Calculated properties

formula  system  theory  remark  energy to release F to an interstitial site 5.5 Å into amorphous Al2O3, Fermi level at the CBM of amorphous ZrO2 [eV]
oxygen vacancy with incorporated fluorine near the interface between amorphous ZrO2 and the amorphous Al2O3 beneath it  5.2 Å into the a-Al2O3 from interface 1  hybrid DFT (HSE06)  one site in one model; a nearby site is lower; a lower state of another sort isn't counted; not checked against measurements  -1.09